Measurements on unstrained Mg2Si (antifluorite, Fm-3m) find a band gap of 0.77 eV (0 K). According to GW (G0W0 from PBE), Mg2Si (Fm-3m) (+0.8% uniaxial strain along [111]) has a calculated band-gap energy of 0.57 eV.